{"formula": "Mn₅Ga₂Ge", "sg": "I-4m2", "case": "+1% biaxial strain in the (001) plane", "xc": "r²SCAN", "remark": "not the ground state", "net magnetic moment [μB/atom]": 0.00}
{"formula": "Na₂ZnSnS₄", "sg": "I-42m", "xc": "r2SCANh", "calculated smallest direct gap [eV]": 2.598, "median energy of the optical transitions [eV]": 7.296, "measured": "Na2ZnSnS4 (tetragonal, I-4): band gap 3.1 eV"}